Calculated properties

## the reaction Ti(N(CH3)2)2(NH2)* → Ti(N(CH3)2)(NH2)* + N(CH3)2* on N/Ti-terminated TiN(100)
rev-vdW-DF2 results
Ti-N distance in the transition state (breaking bond): 3.34 Å
magnitude of the transition state's imaginary frequency (rigid slab): 150 cm-1
net Bader charge on the adsorbate in the transition state: -0.54 e
zero-point correction to the forward barrier: -0.01 eV

## reaction Ti(CH3NCH2)* → Ti* + CH3NCH2* on Si-terminated C49-TiSi2(021) (axes a < c < b)
rev-vdW-DF2 results
remark: the surface itself rearranges
Ti-N distance in the transition state (breaking bond): 2.53 Å
magnitude of the transition state's imaginary frequency (rigid slab): 99 cm-1
net Bader charge on the adsorbate in the transition state: -0.08 e
zero-point correction to the forward barrier: -0.01 eV